First-principles data

Compound & Symmetry & Case & Functional & Volume per atom [Å³/atom] \\
\hline
C$_{8}$H$_{18}$As$_{2}$O$_{4}$ & C2/m & at 4 GPa & rVV10 & 8.6 \\